Computed values

DFT-HSE06 predicts that the Ca_Ga–Sc_Ga complex in hexagonal gallium(III) nitride (charge +1, spin 1, about Cs symmetry, nucleus: Sc with 4 N at 2.02 to 2.08 Å, part of the defect, 4.84 Å from the atom with the most spin) (remark: not checked against measurements) has a C_Q(⁴⁵Sc) of 7.48 MHz and an EFG asymmetry parameter η of 0.89.
DFT-HSE06 gives the Sc_Zr–Hᵢ complex in baddeleyite (zirconium dioxide) (charge -1, spin 1/2, about C1 symmetry, nucleus: Sc with 7 O at 2.09 to 2.23 Å and 1 H at 2.27 Å, part of the defect, 4.18 Å from the atom with the most spin) (remark: not checked against measurements; this charge is never the stable one) a C_Q(⁴⁵Sc) of 5.84 MHz and an EFG asymmetry parameter η of 0.54.
DFT-HSE06 gives the Sc_Hf–Y_Hf complex in monoclinic hafnia (charge -1, spin 1/2, about C1 symmetry, nucleus: Sc with 7 O at 2.06 to 2.26 Å, part of the defect, 2.15 Å from the atom with the most spin) (remark: not checked against measurements; this charge is never the stable one) a C_Q(⁴⁵Sc) of 7.93 MHz and an EFG asymmetry parameter η of 0.25.